## α-cristobalite SiO2(101) with 4.9 single silanols per nm², surface O atom (bonded to Si, and to Mg of the adsorbate; accepting an H bond from O; 0.4 Å below the adsorbate-free surface's top heavy atom) beside the adsorbed product of the step O-H* + MgCp2 → O-Mg(C5H5)* + CpH, coverage 0.61 per nm²
r²SCAN+rVV10 results
remark: the product may have lower forms
d_O-Si: 1.59 angstrom
O–Mg bond length to the adsorbate: 1.90 angstrom
r(H···A) as hydrogen-bond acceptor from O–H: 2.14 angstrom